Simulation summary

formula  system  functional  remark  stable charge state across the Si0.75Ge0.25 band gap [e]
Ge dangling bond (backed by three Si) with added Cl near the interface of SiO2 on relaxed Si0.75Ge0.25(001)  z = 0.6 Å into Si0.75Ge0.25, with z = 0 at interface 2  TASK  one site in one model; shallow levels aren't counted; a lower structure may be missing  0.00